- LaGa (#221): DFT (r2SCAN) B_0 57 GPa